We ran DFT (r2SCAN) on Ag3PS4 (P-43n) and found that its Bader volume averaged over Ag sites is 21.0 Å^3, its Bader volume averaged over P sites is 10.5 Å^3 and its Bader volume averaged over S sites is 23.2 Å^3.